With r2SCAN, we obtain for LaTaO₄ in Cmc2₁ (under biaxial strain of -3.6% in the (010) plane) an energy relative to the unstrained cell of 46.71 meV/atom and a mean in-plane stress, positive in tension of -15.58 GPa.
With vdW-DF2, we obtain for HgBe3S3Se in R3m (-1% uniaxial strain along [11-20]) an energy relative to the unstrained cell of 0.559 meV/atom and a uniaxial stress, positive in tension of -0.901 GPa.
Calculations on Be₂Hg₂STe₃ in Pmm2 (under biaxial strain of -3% in the (001) plane) with r2SCAN yield an energy relative to the unstrained cell of 11.03 meV/atom and a mean in-plane stress, positive in tension of -2.332 GPa.
With r2SCAN, we obtain for In4Al3As2Sb5 in R3m (+2% uniaxial strain along [0001]) an energy relative to the unstrained cell of 3.412 meV/atom and a uniaxial stress, positive in tension of 1.778 GPa.
Calculations on TiZrSnS₆ in Cm (under biaxial strain of +1.6% in the (001) plane) with r²SCAN+D3(BJ) yield an energy relative to the unstrained cell of 3.116 meV/atom and a mean in-plane stress, positive in tension of 1.372 GPa.
With rVV10, we obtain for Sr2SnI6 in C2/m (+1.5% biaxial strain in the (001) plane) an energy relative to the unstrained cell of 1.578 meV/atom and a mean in-plane stress, positive in tension of 0.374 GPa.
Calculations on Ca₃Sn₂PbTe₆ in C2/m (under biaxial strain of +0.5% in the (001) plane) with r2SCAN yield an energy relative to the unstrained cell of 0.456 meV/atom and a mean in-plane stress, positive in tension of 0.433 GPa.
With PET-MAD-S 1.6 (machine-learned potential), we obtain for Ti₂CSi MAX phase (under biaxial strain of +1.5% in the (0001) plane) an energy relative to the unstrained cell of 4.360 meV/atom and a mean in-plane stress, positive in tension of 3.581 GPa.
With r2SCAN, we obtain for Rb2K2BeAsP in R3m (-1% uniaxial strain along [11-20]) an energy relative to the unstrained cell of 0.271 meV/atom and a uniaxial stress, positive in tension of -0.246 GPa.
Calculations on Sr₄HfPbO₈ in P2/m (shear strain of +2.25% between the [001] and [010] directions) with LDA yield an energy relative to the unstrained cell of 1.532 meV/atom and a shear stress of 1.490 GPa.
Calculations on RbBe2F5 in C2 (+3% shear strain between [010] and [100]) with PET-MAD-S 1.6+D3(BJ) (machine-learned potential) yield an energy relative to the unstrained cell of 0.722 meV/atom and a shear stress of 0.605 GPa.
With SG4, we obtain for InGa₄P₃Sb₂ in R3m (under biaxial strain of +3% in the (0001) plane) an energy relative to the unstrained cell of 17.27 meV/atom and a mean in-plane stress, positive in tension of 3.719 GPa.
With MACE-MPA-0 (machine-learned potential), we obtain for TaNi₅ in P-62m ([0001] axis strained uniaxially by -4.5%) an energy relative to the unstrained cell of 22.23 meV/atom and a uniaxial stress, positive in tension of -13.28 GPa.
With AM05, we obtain for 2H-AgAlO₂ ([1-100] axis strained uniaxially by +2.25%) an energy relative to the unstrained cell of 4.228 meV/atom and a uniaxial stress, positive in tension of 5.653 GPa.
With r2SCAN, we obtain for RbMgCl₃ in Pm-3m (under biaxial strain of +0.5% in the (110) plane) an energy relative to the unstrained cell of 0.286 meV/atom and a mean in-plane stress, positive in tension of 0.360 GPa.
With PBEsol, we obtain for Li₂MgZnN₂ in R3m (shear strain of +4.5% between the [11-20] and [1-100] directions) an energy relative to the unstrained cell of 5.423 meV/atom and a shear stress of 3.913 GPa.